Simulation summary

According to r2SCAN+rVV10, the etch step (*O)2SiCl2 + HCl(g) → (*O)SiCl3 + *OH (HCl breaking the Si-O back bond) on α-quartz SiO2(0001) surface with 9.7 geminal OH groups per nm² (simulation box with 1.44 nm² in-plane area) has a length of the new Si-Cl bond in the product of 2.04 Å and a length of the new O-H bond in the product of 0.97 Å.